DFT results

Cu5Ge (space group Cmmm) by r2SCAN → R(450 nm) 54 %, R(550 nm) 62 %, R(633 nm) 76 %, R(650 nm) 77 %
Zr<sub>8</sub>ON<sub>2</sub> (space group C2/m, #12) by r2SCAN → R(450 nm) 50 %, R(550 nm) 51 %, R(633 nm) 51 %, R(650 nm) 50 %
Ca<sub>3</sub>Pd<sub>2</sub>Ag (space group P4/mmm, #123) by r2SCAN → R(450 nm) 56 %, R(550 nm) 67 %, R(633 nm) 78 %, R(650 nm) 79 %
CeCr2B6 (space group Immm) by r2SCAN → R(450 nm) 45 %, R(550 nm) 52 %, R(633 nm) 52 %, R(650 nm) 53 %
WNi<sub>9</sub>Ga<sub>2</sub> (space group P4/mmm, #123) by r2SCAN → R(450 nm) 59 %, R(550 nm) 61 %, R(633 nm) 66 %, R(650 nm) 66 %
Mg<sub>2</sub>In<sub>5</sub> (space group I4/mmm, #139) by r2SCAN → R(450 nm) 78 %, R(550 nm) 75 %, R(633 nm) 74 %, R(650 nm) 74 %
ZrTi<sub>3</sub>N<sub>4</sub> (space group Pm-3m, #221) by r2SCAN → R(450 nm) 13 %, R(550 nm) 73 %, R(633 nm) 87 %, R(650 nm) 88 %
CaZnBi (space group C2/m, #12) by r²SCAN+rVV10 → R(450 nm) 53 %, R(550 nm) 49 %, R(633 nm) 47 %, R(650 nm) 47 %
La<sub>2</sub>Pd<sub>2</sub>Al (space group P4/mbm, #127) by r2SCAN → R(450 nm) 47 %, R(550 nm) 50 %, R(633 nm) 57 %, R(650 nm) 57 %
Ir7Al (space group Fm-3m) by r2SCAN → R(450 nm) 71 %, R(550 nm) 70 %, R(633 nm) 71 %, R(650 nm) 71 %
Ca<sub>2</sub>IrPt<sub>3</sub>Sn<sub>4</sub> (space group P-4m2, #115) by r2SCAN → R(450 nm) 40 %, R(550 nm) 61 %, R(633 nm) 63 %, R(650 nm) 63 %
Cr2MnSnN (space group P4/mmm) by r2SCAN → R(450 nm) 43 %, R(550 nm) 47 %, R(633 nm) 52 %, R(650 nm) 52 %
LaPd<sub>3</sub>Rh<sub>4</sub>O<sub>12</sub> (space group Im-3, #204) by r2SCAN → R(450 nm) 40 %, R(550 nm) 35 %, R(633 nm) 34 %, R(650 nm) 34 %
Sr<sub>2</sub>Pd<sub>3</sub>Ga<sub>4</sub>Al (space group P-4m2, #115) by r2SCAN → R(450 nm) 57 %, R(550 nm) 58 %, R(633 nm) 69 %, R(650 nm) 71 %
Rh2GeSb (space group P21/m) by r2SCAN → R(450 nm) 49 %, R(550 nm) 53 %, R(633 nm) 53 %, R(650 nm) 52 %
full-Heusler Co<sub>2</sub>MnGe by r2SCAN → R(450 nm) 54 %, R(550 nm) 44 %, R(633 nm) 39 %, R(650 nm) 39 %
Ag12ZnAl3 (space group P4/mmm) by r2SCAN → R(450 nm) 60 %, R(550 nm) 78 %, R(633 nm) 78 %, R(650 nm) 77 %
HfRhIrCu (space group Pmmm, #47) by r2SCAN → R(450 nm) 56 %, R(550 nm) 56 %, R(633 nm) 57 %, R(650 nm) 56 %
SrLa2MgN (space group P4/mmm) by r²SCAN+rVV10 → R(450 nm) 47 %, R(550 nm) 49 %, R(633 nm) 49 %, R(650 nm) 48 %
Ca<sub>2</sub>Pd<sub>4</sub>Zn<sub>3</sub> (space group Cmce, #64) by r2SCAN → R(450 nm) 51 %, R(550 nm) 57 %, R(633 nm) 63 %, R(650 nm) 63 %
ThCr2Si2-type BaRu<sub>2</sub>As<sub>2</sub> by r2SCAN → R(450 nm) 45 %, R(550 nm) 42 %, R(633 nm) 46 %, R(650 nm) 47 %
Ca2IrPdP2 (space group Pmc21) by r2SCAN → R(450 nm) 43 %, R(550 nm) 43 %, R(633 nm) 43 %, R(650 nm) 44 %
Sc2MgFeC (space group P4/mmm) by r2SCAN → R(450 nm) 46 %, R(550 nm) 44 %, R(633 nm) 49 %, R(650 nm) 48 %
Cu<sub>3</sub>V<sub>4</sub>O<sub>12</sub> (space group Im-3, #204) by r²SCAN+U → R(450 nm) 36 %, R(550 nm) 36 %, R(633 nm) 35 %, R(650 nm) 33 %
CaGeSi (space group R-3m) by r2SCAN → R(450 nm) 50 %, R(550 nm) 45 %, R(633 nm) 42 %, R(650 nm) 42 %
BaMgIn2Ga2 (space group P-3m1) by r2SCAN → R(450 nm) 64 %, R(550 nm) 66 %, R(633 nm) 67 %, R(650 nm) 67 %
LaCuI (space group P-3m1, #164) by r²SCAN+rVV10 → R(450 nm) 25 %, R(550 nm) 18 %, R(633 nm) 23 %, R(650 nm) 26 %
Ti<sub>2</sub>VAl (space group Cmcm, #63) by r2SCAN → R(450 nm) 55 %, R(550 nm) 53 %, R(633 nm) 55 %, R(650 nm) 55 %
tetragonal NdCo2Ge2 (space group I4/mmm) by r2SCAN → R(450 nm) 40 %, R(550 nm) 44 %, R(633 nm) 44 %, R(650 nm) 45 %
SrC<sub>8</sub> (space group Fddd, #70) by r2SCAN → R(450 nm) 54 %, R(550 nm) 60 %, R(633 nm) 62 %, R(650 nm) 63 %
V<sub>4</sub>AlSnC<sub>2</sub> (space group P-6m2, #187) by r2SCAN → R(450 nm) 47 %, R(550 nm) 51 %, R(633 nm) 53 %, R(650 nm) 53 %
Sc<sub>2</sub>RhIrIn<sub>4</sub> (space group Amm2, #38) by r2SCAN → R(450 nm) 55 %, R(550 nm) 53 %, R(633 nm) 54 %, R(650 nm) 54 %